{"formula": "the reaction Ti(CH3CH(CH3)O)4* → Ti(CH3CH(CH3)O)3* + CH3CH(CH3)O* on Si-terminated C54-TiSi2(111) precovered with 8.8 Si per nm²", "case": "1.82 nm² cell", "xc": "rev-vdW-DF2", "remark": "this method missed its lab check on clean surfaces' barriers; the search may have missed a lower arrangement of the layer; the path may rise further; only an estimate, as no saddle converged", "activation energy (Ea) relative to the adsorbed reactant state [eV]": 0.38, "transition-state energy referenced to the vapour-phase reactant [eV]": -1.38}
{"formula": "Ti atom dissolved interstitially in amorphous AlN", "case": "charge +2, mean over cells' lowest sites", "xc": "r²SCAN", "remark": "this method missed its lab check; a learned potential made the glass", "distance between Ti and the closest atom [Å]": 1.87}
{"formula": "a-InGaZnO (In:Ga:Zn = 2:1:1)", "case": "Ga atom (bonded to 4 O; 3.69 Å from the defect) at an O vacancy with one H 2.3 Å away (charge -1; as H on metal; the missing O was bonded to 1 In, 1 Ga and 1 Zn; the metals nearest to the vacant site are Ga at 1.6 Å, In at 1.8 Å, Zn at 2.6 Å, Zn at 2.9 Å and Ga at 3.4 Å)", "xc": "LAK on r²SCAN geometries", "remark": "such values missed their lab check; a learned potential made the glass; metals trap two of the electrons, and in HSE06 such forms are almost never as stable as charge +1", "quadrupole interaction constant C_Q of the ⁷¹Ga nucleus [MHz]": 23.0}
{"formula": "pristine GaAs (110) facet", "case": "surface As atom (bonded to 2 Ga and As; 1.0 Å above the adsorbate-free surface's top heavy atom) beside reacted N2O (split into N2 (with no bond to the surface) and O (on Ga)), coverage 0.74 per nm²", "xc": "PBEsol ΔSCF on r²SCAN+rVV10 geometries", "remark": "its lab check passed, but had no case like this; other products may be lower", "As 3d5/2 core-level shift with respect to the substrate line [eV]": -0.06}
{"formula": "perovskite SrZrO3 with 4 Sn for Zr in 8 formula units", "case": "one quasi-random cell, stress-free", "xc": "r²SCAN+rVV10", "remark": "not checked against measurements", "E − 0.5 E(perovskite SrZrO3) − 0.5 E(perovskite SrSnO3) [meV per formula unit]": -39.2}
{"formula": "non-crystalline In-Ga oxide of metal composition In:Ga = 2:1", "case": "O atom (bonded to 3 Ga; 2.70 Å from the defect) at an O vacancy holding one H (charge +1; as H on metal; the missing O was bonded to 2 In and 2 Ga; nearest metals Ga at 1.8 Å, Ga at 2.6 Å, In at 2.7 Å, Ga at 3.5 Å and Ga at 3.5 Å)", "xc": "HSE06 on r²SCAN geometries", "remark": "such values missed their lab check; a learned potential made the glass; includes a lasting rearrangement of the glass", "¹⁷O NMR quadrupolar coupling parameter C_Q [MHz]": 5.19}
{"formula": "reaction Al(CH3CH(CH2)CH3)3(g) + 1/4 [CuCl]4(g) → Cu(s) + Al(CH3CH(CH2)CH3)2Cl(g) + CH3C(CH2)CH3(g) + 1/2 H2(g)", "xc": "ωB97M-V with measured sublimation enthalpies", "remark": "this method missed its lab check", "ΔH_rxn(298 K) [eV]": -0.51}
{"formula": "ditantalum carbide", "sg": "P-3m1", "case": "vacancy-mediated migration of hafnium, on Ta's site, paired with a vacancy of Ta", "xc": "r²SCAN", "Hf magnetic moment in the lowest-energy configuration [μ_B]": 0.16, "defect-induced volume change upon relaxation, lowest-energy state [Å^3]": 0.2, "minimum Hf-C distance in the ground state [Å]": 2.25}
{"formula": "elementary step CH3CHCH2* → CH3CHCH* + H* at the Si/Ti-terminated (0001) surface of Ti5Si3", "xc": "RPBE//rev-vdW-DF2", "remark": "the program warned about an electronic state", "activation energy (Ea) relative to the adsorbed reactant state [eV]": 0.86, "transition-state energy referenced to the vapour-phase reactant [eV]": -0.01}
{"formula": "ordered Mg0.125Zn0.875Se", "sg": "F-43m", "case": "rhodium-on-zinc substitution, an ordered alloy, on the 4b site with 4 Se neighbours at a mean 2.47 Å", "xc": "HSE", "no-phonon line energy for hole trapping by the defect in charge state -1 [eV]": 2.03, "relaxation energy E_rel (hole capture, initial charge -1) [eV]": 0.27, "average phonon energy ⟨ħω⟩ for hole trapping at a defect of charge -1 [meV]": 20, "lower limit of the Huang-Rhys parameter for hole capture at q = -1": 13.4, "classical activation barrier to radiationless hole capture at a centre of charge -1 [eV]": 2.85, "emission maximum assuming radiative hole capture by a center of charge -1 [eV]": 1.76}
{"formula": "the gas-phase protolysis Ga(CH3)2(OH) + H2O → Ga(CH3)(OH)2 + CH4", "xc": "transition-state theory with Eckart tunneling on PBE0-D3(BJ)//ωB97X-D3(BJ)", "remark": "the same calculation in ωB97M-V missed its lab check on rates", "log₁₀ of the rate coefficient in cm³ molecule⁻¹ s⁻¹ at 100 °C in the high-pressure limit": -20.2, "log₁₀ of the rate coefficient in cm³ molecule⁻¹ s⁻¹ at 200 °C in the high-pressure limit": -18.9, "log₁₀ of the rate coefficient in cm³ molecule⁻¹ s⁻¹ at 300 °C in the high-pressure limit": -17.9, "log₁₀ of the rate coefficient in cm³ molecule⁻¹ s⁻¹ at 400 °C in the high-pressure limit": -17.2}
{"formula": "4H-carborundum", "case": "scandium-on-silicon substitution adjacent to the oxygen interstitial, 4H polytype, charge -1, Cs symmetry, local vibrational mode: the 2nd highest of 3, mostly of atoms other than the defect's O", "xc": "PBEsol at r²SCAN's lattice", "remark": "may lie within the host's longitudinal optical band", "ω_harm [cm^-1]": 981}
{"formula": "clean m-HfO2(001)", "case": "surface Hf atom (bonded to 5 O, and to N of the adsorbate; 0.6 Å below the adsorbate-free surface's top heavy atom; one of 2 alike) beside intact adsorbed Hf(NMe2)4, coverage 0.95 per nm²", "xc": "r²SCAN on r²SCAN+rVV10 geometries", "remark": "the surface is metastable, as it has a lower form; partly dissociated, with a bond stretched by over 18%; includes a rearrangement of the slab", "ground-state partial charge on Hf from Bader analysis [e]": 2.59, "Bader charge on Hf in the core-hole state, including the charge of the hole [e]": 2.72, "range of initial-state Hf 4f7/2 core-level shifts among like atoms (max − min) [eV]": 0.23}
{"formula": "bare W(110)", "case": "O atom (in C11H10Co2O5; bonded to C, and to 3 W of the surface) of the adsorbed product of the step CCTBA → CO* + C11H10Co2O5* (CCTBA dissociates at its Co-C bond), coverage 0.88 per nm²", "xc": "r²SCAN ΔSCF on r²SCAN+rVV10 geometries", "remark": "its lab check passed, but had no case like this; the product may have lower forms", "O 1s core-level binding energy relative to EF (calibrated against one experimental peak) [eV]": 532.14}
{"formula": "aqueous oxidation of the Si-As bond of SiH2(OH)-AsH2 (a cluster model of arsenic-doped silicon) by H2O2 with NH3", "case": "3 further explicit waters, etchant at 1 mol/L, its parts already together, multistep oxidation", "xc": "r²SCAN-D4/SMD//B3LYP-D4", "remark": "this method missed its lab check", "G(reactant complex) − G(separated reactants) at 25 °C [kJ/mol]": 9.3, "ΔG‡(TS1) vs. separated reactants (Si–O formation + H transfer, 25 °C) [kJ/mol]": 37.0, "ΔG of the adduct intermediate with respect to the separate reactants at 25 °C [kJ/mol]": 23.4, "ΔG(TS2) vs. separated reactants (As–O forming, Si–As and O–O breaking, H transfer, 25 °C) [kJ/mol]": 13.2, "Gibbs free energy of the product complex relative to the separated reactants at 25 °C [kJ/mol]": -364.1}
{"formula": "gallium monophosphide", "sg": "F-43m", "case": "Ga-site Ni in the core of the 90° Ga-core Shockley partial, Burgers vector 1/6⟨112⟩, line along ⟨110⟩, glide plane (111), core structure: glide set, with the double-period reconstruction, one defect per 15.4 Å of line", "xc": "HSE06 on r²SCAN geometries", "remark": "the same calculation in r2SCAN missed its lab check in Si", "binding energy to the dislocation (positive = attractive) at a Fermi level 0.75 eV above the VBM [eV]": 1.14}
{"formula": "a-SiO2 terminated by OH at an areal density of 4.1 nm⁻²", "case": "band of the symmetric Si-Cl stretch of Cl bonded to Si (one mode per cell) at the reacting site before the step O-H* + O-SiCl3* → (O)2SiCl2* + HCl (earlier: SiCl4 binds at O-H and loses Cl as HCl), 1.5 nm² cell", "xc": "GGA-PBEsol", "remark": "such values missed their lab check in r2SCAN+rVV10; one small patch, and a learned potential made the glass; less sure, as it couples to atoms that were held", "harmonic vibrational wavenumber ν̃ [cm^-1]": 448}
{"formula": "wurtzite AlN", "sg": "P63mc", "case": "Mg on Al's site next to Zn on Al's site, charge +1, spin 3/2, about C1 symmetry, nucleus: N with 3 Al at 1.88 to 1.92 Å and 1 Zn at 2.02 Å, 6.11 Å from the atom with the most spin", "xc": "r²SCAN on HSE06 geometries", "remark": "the ground state is unsure; in a test radical the isotropic part was over 25% off the all-electron value", "isotropic hyperfine parameter A_iso of ¹⁴N [MHz]": 7.24, "dipolar hyperfine coupling T of ¹⁴N (A∥ = A_iso + 2T) [MHz]": 5.67}
{"formula": "a-TiSi2O6", "case": "one Ar atom, at one cell's bottleneck, in a ring of 2 Ti, 4 Si and 6 O atoms, centred 1.86 Å from the nearest atom of the undisturbed glass, closest contact Ar to O 2.66 Å", "xc": "r²SCAN on r²SCAN+rVV10 geometries", "remark": "not checked against measurements; a learned potential made the glass", "activation energy of permeability (peak of the lowest-barrier path across the glass, gas-phase reference) [eV]": 1.56, "activation energy for diffusion, from the most stable site to the top of the easiest path through the glass [eV]": 1.61}
{"formula": "α-aluminum(III) oxide", "case": "hafnium-on-aluminum substitution adjacent to a zirconium-on-aluminum substitution, charge +1, spin 1/2, about C3 symmetry, nucleus: Hf with 6 O at 2.00 to 2.13 Å, part of the defect, 2.75 Å from the atom with the most spin", "xc": "HSE", "remark": "hardly checked against measurements for such a metal; the orbital term is left out, and may be large; the isotropic part lacks core polarization", "principal component of A(¹⁷⁷Hf) with the smallest absolute value [MHz]": -0.03, "¹⁷⁷Hf HFC principal value Aii (second largest in magnitude) [MHz]": -0.03, "¹⁷⁷Hf A-tensor eigenvalue of largest magnitude [MHz]": 12.7}
{"formula": "fivefold-coordinated site on the α-AlF3 (01-12) surface", "case": "ligand transfer F* + SiCl4 → Cl* + SiFCl3, which hands Cl to a top Al atom (originally bonded to 5 F; already with 1 Cl in place of as many F), 1.92 nm² cell", "xc": "rev-vdW-DF2//r²SCAN+rVV10", "remark": "not checked against measurements; other bonds change too", "reaction energy to the adsorbed products, referenced to the separated reactants, excluding desorption [eV]": -0.02}
{"formula": "BN", "sg": "F-43m", "case": "C on B's site next to C on N's site, charge 0, atom: B with 3 N at 1.57 to 1.58 Å and 1 C at 1.58 Å, 1.6 Å from the defect", "xc": "HSE06 ΔSCF on r²SCAN geometries", "remark": "such values missed their lab check, which had only other elements", "B 1s core-electron binding energy shift (ΔCEBE) relative to the pristine lattice [eV]": -1.17}
{"formula": "gas-phase dissociative electron attachment e⁻ + As(NHMe)3 → As(NHMe)2 + NHMe⁻", "xc": "ωB97M-V//ωB97X-D3(BJ)", "remark": "not checked against measurements", "thermochemical threshold at 0 K [eV]": 2.36}
{"formula": "aqueous-phase reaction SiF3-SiF3 + OH⁻ (Si–Si cleavage, Si cluster model)", "case": "3 further explicit waters, etchant at 1 mol/L, associative path", "xc": "ωB97M-V/C-PCM//B3LYP-D4", "remark": "this method missed its lab check; the vibrations don't confirm a saddle", "ΔG(TS3, Si–O formation) vs. separated reactants at 25 °C [kJ/mol]": -93.1}